Simulation summary

At the DFT-HSE06 level, Cs4ZnCdSb2H2 (#6) (remark: doubtful: it includes the strain energy of another functional's geometry) shows an energy of mixing from Cs2CdSbH and Cs2ZnSbH in the P21/m structure of 3.777 meV/atom.